Hg<sub>3</sub>SeTe<sub>2</sub> (space group I-4m2), (100) facet, 4.5 Å slab by DFT-r2SCAN -> surface energy 0.13 J m⁻²
Pt2Mo-type Ni<sub>2</sub>V, (010) facet, 8.8 Å slab by DFT (LDA) -> surface energy 3.56 J m⁻²
Ga<sub>2</sub>GeTe (space group R3m), (11-20) facet, 6.2 Å slab by MACE-MPA-0 (machine-learned potential) -> surface energy 0.43 J m⁻²
Al<sub>3</sub>Ga<sub>2</sub>Sb<sub>5</sub> (space group C2), (100) facet, 14.6 Å slab by DFT-PBEsol -> surface energy 0.83 J m⁻²